Calculated properties

crystal & space group & system & method & remark & result \\
\hline
TcRb3O4 & I-42m & -1% [100] uniaxial strain & mBJ & doubtful & hole mass (harmonic mean over directions) 8.486 m_e \\
Zn5MgS4Se2 & P3m1 & at 2 GPa & AK13 & - & hole mass (harmonic mean over directions) 0.599 m_e \\
TaCaNO2 & P4/mmm & - & DFT (PBEsol) & - & hole mass (harmonic mean over directions) 0.263 m_e; shear modulus (Hill average) 121.8 GPa; Young's modulus (Hill average) 307.0 GPa; elastic constant C11 460.2 GPa; elastic constant C12 83.42 GPa \\
TaYMgPbO6 & F-43m & - & DFT (PBEsol) & doubtful & hole mass (harmonic mean over directions) 1.320 m_e \\